Calculated properties

According to r²SCAN ΔSCF, the Al_Si–As_Si pair in low quartz (silicon dioxide) (charge 0, atom: As with 4 O at 1.64 to 1.70 Å, part of the defect) (remark: such values missed their lab check) has a core-level As 3d binding-energy shift (relative to As on Si's site at charge +1) of -1.25 eV, an initial-state part of the As 3d shift (relative to As on Si's site at charge +1) of -1.29 eV and a final-state (screening) part of the As 3d shift (relative to As on Si's site at charge +1) of 0.04 eV.

At the ωB97M-V//ωB97X-D3(BJ) level, the gas-phase reaction of Pt(CH3)2(CO) with HCl giving the oxidative-addition product PtH(CH3)2Cl(CO) (remark: this method missed its lab check on activation energies) shows an activation enthalpy at 298 K (from separated reactants, singlet path) of -2.2 kJ/mol.

According to harmonic transition-state theory on rev-vdW-DF2, MoI3* → MoI2* + I* on Mo(321) (remark: this method missed its lab check on barriers; a bond is so stretched that an adsorbate may be little more than its pieces) has a log10 of the forward rate constant in s⁻¹ (200 °C) of 11.5, a log10 of the forward rate constant in s⁻¹ (300 °C) of 11.6 and a log10 of the forward rate constant in s⁻¹ (400 °C) of 11.6.

According to transition-state theory with Eckart tunneling on PBE0-D3(BJ)//ωB97X-D3(BJ), the ligand redistribution SiH(CH3)3(g) + Zn(C2H5)2(g) → Si(CH2CH3)(CH3)3(g) + ZnH(C2H5)(g) (remark: not checked against measurements) has a log10 of the rate constant in cm³ molecule⁻¹ s⁻¹ (100 °C, high-pressure limit) of -34.6, a log10 of the rate constant in cm³ molecule⁻¹ s⁻¹ (200 °C, high-pressure limit) of -30.6, a log10 of the rate constant in cm³ molecule⁻¹ s⁻¹ (300 °C, high-pressure limit) of -27.9 and a log10 of the rate constant in cm³ molecule⁻¹ s⁻¹ (400 °C, high-pressure limit) of -26.0.

According to r²SCAN+rVV10, Al0.75Sc0.25N (wurtzite), B content 8.33% of cation sites (film orientation (0001), +1% biaxial strain, Al32Sc12B4N48 simulation cell, one quasi-random structure) (remark: not checked against measurements) has a static permittivity perpendicular to c (at fixed strain) of 9.79 and a static permittivity along c (at fixed strain) of 12.71.

At the PBEsol ΔSCF on r²SCAN+rVV10 geometries level, a surface Ti atom (bonded to 2 H and 8 Si, and to C of the adsorbate; level with the adsorbate-free surface's top heavy atom) beside intact adsorbed Pt(MeCp)Me3 on bare C54-phase TiSi2(001) (coverage 0.64 × 10¹⁴ cm⁻²) (remark: its lab check passed, but had no case like this; the thin slab distorts; the surface is metastable, as it has a lower form; partly dissociated, with a bond stretched by over 18%; at best metastable, as a reacted form is lower) shows a core-level Ti 2p3/2 binding-energy shift (relative to the substrate's own line) of 0.63 eV.

At the r²SCAN+rVV10 level, the reaction SiH3* → SiH2* + H* (decomposition of an adsorbed fragment; the group's H moves to a surface Si atom that is three or more bonds from its site, and its Si atom bonds to a surface Si atom that is two bonds from its site) at the two atoms of one dimer (Si-SiH3 and Si-H) on otherwise clean Si(001)-2×1, strained by −3.0% in its plane (2.22 nm² cell) shows a H-Si distance at the transition state (a bond that the reaction forms) of 1.64 Å, a Si-Si distance at the transition state (a bond that the reaction forms) of 3.21 Å, a Si-H distance at the transition state (a bond that the reaction breaks) of 2.06 Å and a lower bound on the transition state's imaginary frequency of 358 cm-1.

At the r²SCAN ΔSCF on r²SCAN+rVV10 geometries level, a C atom (in C3H7Cl2Si; bonded to 2 H and 2 C) of the adsorbed product of the step N-H* + Si(nPr)Cl3 → N-Si(nPr)Cl2* + HCl on β-Si3N4(0001) with 6.0 NH2 and 6.0 NH per nm² (coverage 0.67 per nm²) (remark: not checked against measurements; the product may have lower forms) shows a core-level C 1s binding-energy shift (relative to C bonded to 2 H and 2 C in gaseous Si(nPr)Cl3) of -1.92 eV, an initial-state part of the C 1s shift (relative to C bonded to 2 H and 2 C in gaseous Si(nPr)Cl3) of -0.91 eV and a final-state (screening) part of the C 1s shift (relative to C bonded to 2 H and 2 C in gaseous Si(nPr)Cl3) of -1.01 eV.

At the PBE0-D3(BJ) level, the gas-phase reaction YCl2I → YCl2 + I shows a Y-I distance to the leaving ligand in the reactant of 2.813 Å, a total Wiberg-Mayer bond order to the leaving ligand of 1.01, a relaxed force constant of the bond that breaks of 135 N/m, a Bader charge on the leaving ligand in the reactant of -0.68 e and an electronic dissociation energy to unrelaxed fragments of 399 kJ/mol.

According to transition-state theory with Eckart tunneling on PBE0-D3(BJ)//ωB97X-D3(BJ), the gas-phase silylation Si(CH3)3(N(CH3)2) + Si2H6 → CH3Si(CH3)2SiH3 + SiH3N(CH3)2 (remark: not checked against measurements) has a log10 of the rate constant in cm³ molecule⁻¹ s⁻¹ (100 °C, high-pressure limit) of -40.5, a log10 of the rate constant in cm³ molecule⁻¹ s⁻¹ (200 °C, high-pressure limit) of -35.4, a log10 of the rate constant in cm³ molecule⁻¹ s⁻¹ (300 °C, high-pressure limit) of -32.0 and a log10 of the rate constant in cm³ molecule⁻¹ s⁻¹ (400 °C, high-pressure limit) of -29.6.

According to r²SCAN+rVV10, Y-doped, O-deficient tetragonal ZrO2 (P42/nmc) with Y on 6.25% of cation sites and compensating vacancies on 1.56% of O sites (epitaxially strained to the (111) plane of the polar phase at 0% biaxial strain, in its own lowest-energy orientation, single Zr30Y2O63 SQS) has an effective coordination number of Y of 7.7, a mean bond length of Y of 2.315 Å, an effective coordination number of Zr of 6.7, a mean bond length of Zr of 2.156 Å, an effective coordination number of O of 3.4 and a mean bond length of O of 2.164 Å.

At the r²SCAN+rVV10 level, one Ru atom on free-standing monolayer 1H-MoS2 with one Mo vacancy (where it lands, in a periodic sheet of 80 atoms) shows a highest filled level relative to the vacuum (on the atom's side) of -5.50 eV and a lowest empty level relative to the vacuum (on the atom's side) of -5.13 eV.

According to PBEsol (partly with r²SCAN force constants) + T-matrix and Boltzmann transport, Hf_Ge in zinc-blende Ge0.5Si0.5 [F-43m] (ordered configuration, 1×10²⁰ cm⁻³ neutral defects, Hf displaced from the lattice site on relaxation) (remark: the same calculation in r2SCAN missed its lab check; from a small supercell, whose images affect the defect strongly; the real, disordered material conducts heat much less well) has a lattice thermal conductivity at 300 K (with only the defect's mass change) of 47.9 W/(m K) and a lattice thermal conductivity at 300 K (with only the defect's force-constant change) of 38.3 W/(m K).

According to r2SCAN, a Zn atom (bonded to 4 O; 3.14 Å from the defect) at an O vacancy holding two H (charge 0; as two H on metals; the missing O was bonded to 2 In and 1 Ga; nearest metals Ga at 1.8 Å, In at 2.1 Å, Zn at 3.0 Å, In at 3.2 Å and Zn at 3.4 Å) in amorphous mixed oxide of indium, gallium and zinc in the atomic proportions 5:1:6 (remark: not checked against measurements; a learned potential made the glass; includes a lasting rearrangement of the glass; with the core hole its sign may differ) has an initial-state Zn 1s binding-energy shift (relative to its element's mean in the defect-free film) of 0.28 eV and an initial-state Zn 1s binding-energy shift (relative to the same atom without the defect) of -0.07 eV.

According to ωB97M-V/SMD//B3LYP-D4, the aqueous cleavage of the Si-Si bond of SiH2(SiH3)-SiH3 (a cluster model of silicon) by HCl (3 further explicit waters, etchant at 1 mol/L, its parts already together, direct path with no adduct) (remark: this method missed its lab check) has a gas-phase electronic part of the Gibbs energy barrier at 25 °C of 86.7 kJ/mol, a continuum solvation part of the Gibbs energy barrier at 25 °C of 11.0 kJ/mol, a zero-point part of the Gibbs energy barrier at 25 °C of -9.4 kJ/mol, a thermal enthalpy part of the Gibbs energy barrier at 25 °C of 7.6 kJ/mol and an entropic (-TΔS) part of the Gibbs energy barrier at 25 °C of 30.5 kJ/mol.

At the HSE06 level, wurtzite GaN with La on 4.17% of the cation sites (stress-free, one quasi-random Ga46La2N48 cell) (remark: the same calculation in r2SCAN+rVV10 missed its lab check) shows an optical permittivity perpendicular to c of 5.26 and an optical permittivity along c of 5.39.

According to B3LYP-D4/C-PCM with 12 explicit outer waters, Ru(CH3O3S)(H2O)5²⁺ (aq) (octahedral, doublet, ligand bound by 1 sulfuryl O; ligand, in any protonation state: methanesulfonate) has a mean bond length from Ru to the ligand's sulfuryl O of 2.036 Å, a mean bond length from Ru to water of 2.060 Å, a number of hydrogen bonds donated to the outer waters of 9 and a number of hydrogen bonds accepted from the outer waters of 3.

At the r2SCAN level, an O atom (bonded to 2 Ga and 1 Zn; 2.90 Å from the defect) at interstitial H (charge -1; as H on metal; nearest metals Zn at 1.5 Å, Zn at 1.9 Å, Zn at 2.3 Å, In at 2.7 Å and Zn at 3.3 Å) in amorphous In-Ga-Zn oxide (In:Ga:Zn = 2:1:2) (remark: such values missed their lab check; a learned potential made the glass; usually not the lowest form at this charge; includes a lasting rearrangement of the glass) shows a quadrupole coupling C_Q of ¹⁷O of 3.90 MHz and a field-gradient asymmetry η of 0.38.

At the RPBE//r²SCAN+rVV10 level, the reaction Al(NMe2)2* + F* + HNMe2(g) → Al(NMe2)3* + HF(g) at a top Al atom (originally bonded to 4 F and 2 O) on non-crystalline AlOF (restructured surface, 1.39 nm² supercell) (remark: not checked against measurements; a state may be metastable; one site of one small amorphous model) shows a reaction energy of the ligand's uptake of 4.20 eV.

According to r²SCAN+rVV10, tetrakis(dimethylamido)hafnium adsorbed on 4H-SiC(0001) with each outermost Si atom capped by a single OH (0.98 nm² supercell) (remark: on the hexagonally stacked one of this polytype's two terraces) has a shortest distance from the molecule's N to the surface's H of 1.66 Å, an elongation of the molecule's most stretched Hf-N bond on adsorption of 4 % and a net Bader charge of the adsorbed molecule of 0.14 e.

At the rev-vdW-DF2 level, CH2NH2/RuAl(100) (Al-terminated) shows a shortest bond from adsorbate C to surface Al of 2.06 Å, a shortest bond from adsorbate N to surface Al of 2.06 Å, a C-H bond length within the adsorbate of 1.10 Å, a C-N bond length within the adsorbate of 1.53 Å and a N-H bond length within the adsorbate of 1.03 Å.

According to r²SCAN+rVV10, polar orthorhombic (Pca21) HfO2 with Si on 6.25% of the cation sites ((001) film at +1% biaxial strain, one quasi-random Hf30Si2O64 cell, uniform polarization reversal with oxygen crossing the cation planes, through Pbcm) (remark: not checked against measurements; the polar phase is strongly distorted) has a switching barrier of 206.7 meV per formula unit, an energy of the reversed state relative to the start, with the dopants left in place of 1.2 meV per formula unit and a spontaneous polarization (half the charge switched along c) of 84.3 μC/cm².

At the scalar-relativistic r²SCAN level, the hydrogen–ruthenium neutral-atom pair in isolation (unrestricted formalism, lowest electronic state obtained) shows an expectation value of S² (0.05 Å apart) of 3.75, an expectation value of S² (0.07 Å apart) of 3.75, an expectation value of S² (0.1 Å apart) of 3.75, an expectation value of S² (0.125 Å apart) of 3.75, an expectation value of S² (0.15 Å apart) of 3.75 and an expectation value of S² (0.2 Å apart) of 3.75.

According to HSE06, an O vacancy near the interface of orthorhombic Hf0.5Zr0.5O2(100) on amorphous SiO2 (0.3 Å into the orthorhombic Hf0.5Zr0.5O2 from interface 1, at a site bonded to 1 Hf + 1 Si + 1 Zr) (remark: one site in one model; a metastable level; this method missed its lab check; includes rebonding) has a vertical level above valence band of orthorhombic Hf0.5Zr0.5O2 (charge 0 to +1) of 0.69 eV, a relaxation energy after the vertical transition (charge 0 to +1) of 2.38 eV and a mass-weighted displacement ΔQ between the charge states (+1/0) of 13.3 amu^½ Å.